{"compound": "4H-SiC", "space_group": "P63mc", "system": "Ni_C center, 4H, C k site, neutral defect, directionally averaged", "method": "r²SCAN + T-matrix and Boltzmann transport", "remark": "this method missed its lab check", "lattice thermal conductivity κL (300 K, 1e17 defects/cm³) [W/mK]": 423, "lattice thermal conductivity (LTC) with 1 × 10^18 defects/cm^3 at T = 300 K [W/mK]": 385, "phonon thermal conductivity at 300 K and a defect density of 1 × 10¹⁹ cm⁻³ [W/mK]": 270, "300 K lattice thermal conductivity at a defect density of 1E20 cm-3 [W/mK]": 121}